Ti2Au3 (P4/nmm) / PBEsol / calculated band gap: 0.00 eV
MgCN2 (R-3m), -3% uniaxial strain along [11-20], other dimensions held / LDA / calculated band gap: 3.42 eV
ordered InSe0.5S0.5 (P2/m) / DD-RSH-CAM / calculated band gap: 1.67 eV
Mg2CdZnTe4 (I-42m) / r2SCAN / calculated band gap: 2.07 eV
rock salt ZnO, +1.5% (110) biaxial strain, out-of-plane dimension fixed / TASK / calculated band gap: 2.17 eV; vs observed: unstrained ZnO (wurtzite, P63mc): band gap = 3.2 eV
MoAl (P6_3/mmc) / HSE06 / calculated band gap: 0.00 eV
YGa2AlN4 (Pmm2) / PBEsol / calculated band gap: 1.58 eV
ZrGe4SiN8 (R3m) / evGW@r²SCAN / calculated band gap: 2.62 eV
alpha-NaS / LDA / calculated band gap: 0.51 eV
Mg3Mn3Se4Te2 (P3m1), (0001) plane strained biaxially by +1% / HSE06 (remark: not the ground state) / calculated band gap: 1.46 eV
ZrNi2Sn (Fm-3m) / HISS / calculated band gap: 0.00 eV; vs observed: band gap = 0 eV (Heusler, a metal, no gap)
Zr2VFe3 (R-3m), at p = 16 GPa / r²SCAN+rVV10 (remark: doubtful) / calculated band gap: 0.00 eV